Calculated properties

monoclinic Hg2Zn2S3Te [Cm] / Stillinger-Weber (force field) / arithmetic mean of the Voigt and Reuss shear moduli 25.92 GPa / VRH Young's modulus 69.34 GPa / Hill-averaged Poisson ratio 0.338 / polycrystalline longitudinal sound velocity 4.064 km s⁻¹ / polycrystalline transverse sound velocity 2.013 km s⁻¹ / θ_D^el 231.6 K
Pb4Cd2Se5Te [P-3m1] / PBEsol / ΔE_f -0.48 eV/atom